Calculated properties

F/Al(110) at a coverage of 1.1 atoms/nm², recoil ejection of F from the surface, kick along the outward normal to the F atom, which has 1 F-Al bond to the surface and is outermost, 0.90 nm² cell at 0 K, one trajectory after a recoil of 6.581 eV | r2SCAN molecular dynamics (remark: the fragment may still share charge with the slab where its flight was stopped) | height of the F atom above its initial position at 74.97 fs 3.56 Å